Computed values

DFT (PBEsol) predicts that the band of the Si-O stretch of OH bonded to Si (mixed with the motion of the slab's own bonds; bend of OH bonded to Si; the higher in wavenumber of 2 such; 3 modes per cell) at the reacting site before the step O-SiMe3* + [AlMe2(OiPr)]2 → O-Al2Me3(OiPr)2* + SiMe4 (earlier: SiMe3(NMe2) binds at O-H and loses NMe2 as HNMe2) on hydroxylated (101) face of α-cristobalite SiO<sub>2</sub> with 4.9 OH nm⁻² present as single silanols (1.6 nm² cell) has a mean bond distance of the stretching bonds of 1.637 angstrom.